Calculated properties

Q: What does BEEF-vdW give for La₆SbPO₆ (Cm) (remark: doubtful: it includes the strain energy of another functional's geometry)?
A: The E_f is -2.91 eV per atom.

Task: estimate the r2SCAN result for MoTlF₆ (R3̄) (remark: doubtful: it relaxed to a cell whose proportions differ from the given one's by over 8%).
Answer: electronic density of states near the Fermi level (within about 0.2 eV) 0.670 states/eV per atom, near-E_F spin polarization 100 % and largest single-site spin moment (m_max) 0.640 μB

Task: estimate the r²SCAN+D3(BJ) result for NbMo3S3Se5 (P3m1) (at 1 GPa).
Answer: a-axis length 3.276 Å, c lattice constant 25.02 Å, density ρ 6.224 g/cm^3, mean nearest-neighbour distance 2.489 Å and mean bond length between the Mo site and its 6 nearest neighbours 2.472 Å

Q: What does r²SCAN+rVV10 give for AuSnBi (F-43m)?
A: The E_f is 0.02 eV per atom.

Q: What does HSE06 give for CrAg3 (I4/mmm)?
A: The shear sound speed (polycrystalline) is 1.523 km s⁻¹ and the Θ_D (elastic) is 197.1 K.

Q: What does SCAN give for Al₂NP (R3m)?
A: The V/N is 14.9 A^3/atom.

Q: What does PBEsol give for Hf₃Ge₂ (P4/mbm) (-3.6% biaxial strain in the (001) plane)?
A: The electronic density of states near the Fermi level (within about 0.2 eV) is 0.688 states/eV per atom, the E(ε) − E(0) is 40.88 meV/atom and the average in-plane stress (tensile positive) is -10.72 GPa.

Q: What does PET-OMat-S (machine-learned potential) give for CoPd₇ (I4/mmm)?
A: The elastic constant C44 is 80.74 GPa, the Poisson's ratio (Hill) is 0.348, the v_L (polycrystal) is 4.498 km s⁻¹, the shear sound speed (polycrystalline) is 2.174 km s⁻¹ and the Θ_D (elastic) is 295.9 K.

Task: estimate the HISS result for Sr₂ZrHfO₆ (Fm3̄m) (on the lattice of Sr2ZrTiO6).
Answer: calculated VBM–CBM gap 6.12 eV

Q: What does MACE-MPA-0 (machine-learned potential) give for Cu4Hg2SnGeSe8 (Amm2)?
A: The E_f is -0.27 eV per atom.

Q: What does PBEsol give for RhPt₅Al₄ (P4/mmm) (remark: without LO-TO splitting)?
A: The highest Γ-point phonon frequency is 352 cm⁻¹.

Task: estimate the HISS result for Rb₃MnCl₅ (I4/mcm).
Answer: elastic constant C44 10.07 GPa, largest single-site spin moment (m_max) 4.501 μB, Poisson's ratio (Hill) 0.259, v_L (polycrystal) 2.832 km s⁻¹, shear sound speed (polycrystalline) 1.615 km s⁻¹ and Θ_D (elastic) 168.7 K

Task: estimate the PBEsol result for Hf₃NbN (Pm3̄m).
Answer: electronic density of states near the Fermi level (within about 0.2 eV) 0.542 states/eV per atom, arithmetic mean of the Voigt and Reuss shear moduli 96.21 GPa, Young's modulus (Voigt–Reuss–Hill average) 244.3 GPa, elastic constant C11 281.8 GPa, elastic constant C12 123.9 GPa and elastic constant C44 109.8 GPa

Task: estimate the G0W0+BSE result for Ba₂LaTaO₆ (R3̄) (+1.5% uniaxial strain along [1-100]) (remark: doubtful).
Answer: ground-state direct-exciton binding energy 0.616 eV and BSE refractive index at 589 nm 2.205

Q: What does HISS give for Lu2Co3NiSi4 (I212121)?
A: The electronic density of states near the Fermi level (within about 0.4 eV) is 0.325 states/eV per atom.

Q: What does AM05 give for SrNiPdGaSi (Pma2) (remark: doubtful: it includes the strain energy of another functional's geometry)?
A: The E_f is -0.62 eV per atom.

Task: estimate the HSE06 result for Au₂ZnSiSe₂Te₂ (C2).
Answer: CBM effective mass 0.19 m_0

Task: estimate the r2SCAN result for PtPd₃P (C2/m) (+2% biaxial strain in the (001) plane, other dimensions held).
Answer: mean nearest-neighbour distance 2.383 Å, min. Pt–1NN distance 2.381 Å and first-shell Pt bond distance (max.) 2.438 Å

Task: estimate the r2SCAN result for HgGaSbSe (R3m).
Answer: density ρ 6.703 g/cm^3, mean nearest-neighbour distance 2.560 Å, a-axis length 4.348 Å, c lattice constant 21.38 Å and mean bond length between the Se site and its 4 nearest neighbours 2.671 Å

Task: estimate the HSE06 result for Fe₂As₂N₃Br₃ (P1) (remark: doubtful).
Answer: CBM effective mass 0.46 m_0

Task: estimate the rev-vdW-DF2 result for Xe (Fm3̄m).
Answer: arithmetic mean of the Voigt and Reuss shear moduli 2.00 GPa, Young's modulus (Voigt–Reuss–Hill average) 4.98 GPa, energy with respect to the hexagonal close-packed structure 0.05 meV/atom and Poisson's ratio (Hill) 0.245

Task: estimate the PBEsol result for GdAgOSe (P4/nmm) (+4.5% biaxial strain in the (001) plane).
Answer: largest single-site spin moment (m_max) 6.769 μB, E(ε) − E(0) 30.70 meV/atom and average in-plane stress (tensile positive) 5.631 GPa

Task: estimate the PBEsol result for RbKBrI (P4/mmm) (+1.6% biaxial strain in the (110) plane).
Answer: a-axis length 4.922 Å, c lattice constant 7.147 Å, density ρ 3.178 g/cm^3, mean nearest-neighbour distance 3.446 Å, min. K–1NN distance 3.446 Å and first-shell K bond distance (max.) 3.573 Å

Task: estimate the HSE06 result for In₂PAs (R3̄m).
Answer: calculated VBM–CBM gap 0.90 eV